Calculated properties

PtPdTe4 (platinum palladium telluride) (P-3m1, #164), bromine replacing tellurium (next to 3 Pt), on 1 of 16 sublattice sites by DFT (PBEsol) → unit-cell edge length a 4.031 Å, cell length c 10.27 Å, ⟨dNN⟩ (dopant site, 3-fold coordination) 2.752 Å, per-atom volume change ΔV/V0 -0.123 %
Ti2IrPtSi4 (titanium iridium platinum silicide) (Pm, #6), scandium replacing titanium (site 2 of 2), x_Sc = 25% by DFT (PBE) → unit-cell edge length a 4.683 Å, b lattice parameter 3.886 Å, cell length c 6.584 Å, ⟨dNN⟩ (dopant site, 7-fold coordination) 2.701 Å, per-atom volume change ΔV/V0 2.318 %
MgCdZn4O6 (P3m1), Al substituting for Zn (site 4 of 4), 1 in 12 by DFT (PBE) → unit-cell edge length a 3.317 Å, cell length c 16.27 Å, ⟨dNN⟩ (dopant site, 4-fold coordination) 1.822 Å, per-atom volume change ΔV/V0 -0.469 %
WMo2VS8 (tungsten molybdenum vanadium sulfide) (Imm2, #44) by PBE+D3(BJ) → unit-cell edge length a 3.149 Å, b lattice parameter 23.80 Å, cell length c 5.460 Å
Ta6C2N (P312, #149), boron replacing carbon (site 1 of 2), on 1 of 6 sublattice sites by r2SCAN meta-GGA → unit-cell edge length a 5.383 Å, cell length c 4.913 Å, ⟨dNN⟩ (dopant site, 6-fold coordination) 2.205 Å, per-atom volume change ΔV/V0 0.692 %
HfSiC2 (P6_3mc, #186) by DFT (PBE) → unit-cell edge length a 3.369 Å, cell length c 10.82 Å, D_calc 7.201 g/cc, mean nearest-neighbour distance 1.958 Å, shortest interatomic distance 1.860 Å
ordered Ge0.5SiSn0.5C (P3m1, #156) by DFT-LDA → unit-cell edge length a 3.462 Å, cell length c 8.690 Å, D_calc 4.998 g/cc, mean nearest-neighbour distance 1.980 Å, shortest interatomic distance 1.852 Å
ZrRuP (Pnma), As substituting for P, 12.5% As by r2SCAN meta-GGA → unit-cell edge length a 6.466 Å, b lattice parameter 3.897 Å, cell length c 7.344 Å, ⟨dNN⟩ (dopant site, 9-fold coordination) 2.668 Å, per-atom volume change ΔV/V0 1.022 %
CdInAlO4 (cadmium indium aluminum oxide) (R3m, #160) by DFT (PBE) → unit-cell edge length a 3.355 Å, cell length c 27.24 Å, D_calc 5.970 g/cc, mean nearest-neighbour distance 2.017 Å, shortest interatomic distance 1.859 Å
Cu4SnP10 (R3m) by r2SCAN meta-GGA → unit-cell edge length a 7.275 Å, cell length c 17.76 Å
CZTS (Cu2ZnSnS4) (I-4, #82), indium replacing tin, on 1 of 4 sublattice sites by DFT (PBE) → unit-cell edge length a 5.455 Å, cell length c 10.99 Å, ⟨dNN⟩ (dopant site, 4-fold coordination) 2.495 Å, per-atom volume change ΔV/V0 -0.083 %
trigonal Te (P3221) by DFT (PBEsol) → unit-cell edge length a 4.314 Å, cell length c 5.962 Å, D_calc 6.616 g/cc, mean nearest-neighbour distance 2.912 Å, shortest interatomic distance 2.912 Å; vs measured: a = 4.457, c = 5.926 Å (α (γSe type), 298 K), density 6.24 g/cm³ (hexagonal-rhombohedral, 293 K)
Cd3SSe2 (P3m1, #156) by DFT (PBEsol) → unit-cell edge length a 4.248 Å, cell length c 20.79 Å
Lu2PtCoSb2 (lutetium platinum cobalt antimonide) (R3m, #160) by DFT (PBEsol) → unit-cell edge length a 4.462 Å, cell length c 21.86 Å, D_calc 11.21 g/cc, mean nearest-neighbour distance 2.668 Å, average distance from Co to its 8 nearest neighbors 2.683 Å
ordered Sn0.5Si1.5GeC (Pm, #6) by DFT (PBE) → unit-cell edge length a 6.233 Å, b lattice parameter 3.511 Å, cell length c 12.47 Å, D_calc 4.602 g/cc, mean nearest-neighbour distance 2.084 Å, β (conventional cell) 100.2 degrees
ordered MoSSe0.5Te0.5 (P3m1, #156), phosphorus replacing tellurium, on 1 of 4 sublattice sites by rev-vdW-DF2 → unit-cell edge length a 3.276 Å, cell length c 12.79 Å, ⟨dNN⟩ (dopant site, 3-fold coordination) 2.454 Å, per-atom volume change ΔV/V0 -2.149 %